{"formula": "CH3Br", "sg": "P21/c", "xc": "HSE06+D3(BJ)", "remark": "doubtful", "harmonic mean of the directional hole effective masses [m_0]": 2.980}
{"formula": "Rb2Ag2HfS4", "sg": "No. 21", "xc": "revTPSS", "harmonic mean of the directional hole effective masses [m_0]": 0.859}
{"formula": "TiSn2S5Se", "sg": "Cm", "xc": "r2SCAN+rVV10", "remark": "doubtful", "harmonic mean of the directional hole effective masses [m_0]": 0.389}
{"formula": "C5H5FBrN", "sg": "No. 11", "case": "at 1.5 GPa", "xc": "r2SCAN+D3(BJ)", "remark": "doubtful", "harmonic mean of the directional hole effective masses [m_0]": 1.941}
{"formula": "Rb4TlH5", "sg": "No. 166", "xc": "vdW-DF2", "harmonic mean of the directional hole effective masses [m_0]": 0.882}
{"formula": "C8H12", "sg": "No. 15", "xc": "HISS", "remark": "doubtful", "harmonic mean of the directional hole effective masses [m_0]": 4.476}
{"formula": "C4Si", "sg": "No. 160", "case": "+2.4% uniaxial strain along [0001], other dimensions held", "xc": "DFT-r2SCAN", "harmonic mean of the directional hole effective masses [m_0]": 0.517, "E_strain [meV atom⁻¹]": 11.12, "longitudinal stress in uniaxial tension (+) or compression (−) [GPa]": 19.31}
{"formula": "Br3F", "sg": "Cmc21", "case": "at 6 GPa", "xc": "rev-vdW-DF2", "harmonic mean of the directional hole effective masses [m_0]": 1.324}
{"formula": "SrCa2In2As4", "sg": "No. 1", "case": "P1 order", "xc": "DFT-PBEsol", "remark": "doubtful: the gap is so narrow that the bands may be inverted", "harmonic mean of the directional hole effective masses [m_0]": 0.186}
{"formula": "Mg2GeS4", "sg": "P-3m1", "case": "on the lattice of Mg2SiS4", "xc": "DFT-PBEsol", "harmonic mean of the directional hole effective masses [m_0]": 2.131, "shear modulus (VRH average) [GPa]": 28.17, "isotropic Young's modulus in the Voigt–Reuss–Hill (VRH) scheme [GPa]": 73.42, "C11 [GPa]": 87.06, "C12 [GPa]": 44.64}
{"formula": "YCuS2", "sg": "No. 12", "xc": "DFT (LDA)", "harmonic mean of the directional hole effective masses [m_0]": 0.531}
{"formula": "Ag2Bi2ZrO4Se2", "sg": "I4/mmm", "case": "-1.5% biaxial strain in the (001) plane", "xc": "DFT-PBEsol", "harmonic mean of the directional hole effective masses [m_0]": 0.492, "median optical transition energy [eV]": 3.883, "E_strain [meV atom⁻¹]": 6.612, "mean in-plane stress σ∥ (positive = tensile) [GPa]": -4.251}
{"formula": "ScSiGeTaO8", "sg": "No. 119", "case": "+1.6% biaxial strain in the (001) plane", "xc": "r2SCAN+rVV10", "harmonic mean of the directional hole effective masses [m_0]": 2.640}
{"formula": "ordered MgS0.2Se0.2Te0.6", "sg": "No. 160", "case": "-2.4% uniaxial strain along [1-100]", "xc": "DFT-PBEsol", "harmonic mean of the directional hole effective masses [m_0]": 0.475, "E_strain [meV atom⁻¹]": 2.013, "longitudinal stress in uniaxial tension (+) or compression (−) [GPa]": -0.877}
{"formula": "SrYCuS2Se", "sg": "No. 63", "xc": "AK13", "harmonic mean of the directional hole effective masses [m_0]": 0.979}
{"formula": "ordered In0.6Al0.4P0.6Sb0.4", "sg": "No. 44", "xc": "mBEEF", "harmonic mean of the directional hole effective masses [m_0]": 0.211, "median optical transition energy [eV]": 4.213}
{"formula": "C12H4F4Cl2Se2", "sg": "No. 2", "case": "-1.5% uniaxial strain along [010], other dimensions held", "xc": "HSE06+D3", "remark": "doubtful", "harmonic mean of the directional hole effective masses [m_0]": 1.057}
{"formula": "C13H11Br2N2Sb", "sg": "No. 8", "xc": "DFT-r2SCAN", "remark": "doubtful", "harmonic mean of the directional hole effective masses [m_0]": 4.911}
{"formula": "SnS2", "case": "sheet", "xc": "MS2", "harmonic mean of the directional hole effective masses [m_0]": 0.480}
{"formula": "Lu3Cu3SeS5", "sg": "P31m", "case": "+4.5% shear strain between [1-100] and [11-20]", "xc": "DFT-r2SCAN", "harmonic mean of the directional hole effective masses [m_0]": 0.507, "E_strain [meV atom⁻¹]": 5.895, "τ [GPa]": 2.113}
{"formula": "Mo3WS12", "sg": "Cm", "xc": "DFT (LDA)", "harmonic mean of the directional hole effective masses [m_0]": 0.740}
{"formula": "Al6Sb5As", "sg": "Cm", "xc": "DFT-PBEsol", "harmonic mean of the directional hole effective masses [m_0]": 0.180}
{"formula": "PbZn3Se2Te2", "sg": "No. 25", "xc": "TASK", "remark": "doubtful", "harmonic mean of the directional hole effective masses [m_0]": 0.406}
{"formula": "InGa3Al3P7", "sg": "R3m", "xc": "DFT-r2SCAN", "harmonic mean of the directional hole effective masses [m_0]": 0.379, "shear modulus (VRH average) [GPa]": 50.45, "isotropic Young's modulus in the Voigt–Reuss–Hill (VRH) scheme [GPa]": 126.4, "C11 [GPa]": 160.5, "C12 [GPa]": 50.99}